{"compound": "cubic In2O3", "system": "substitutional Ga on the In site, charge +1, spin 1/2, on the In site with 6 O at a mean 2.18 Å, about C1 symmetry, nucleus: In with 6 O at 2.12 to 2.32 Å, 4.85 Å from the atom with the most spin", "method": "r²SCAN on HSE06 geometries", "e²Qq/h of ¹¹⁵In [MHz]": -96.5, "N↑ − N↓ in the atom's Voronoi cell [electrons]": 0.000}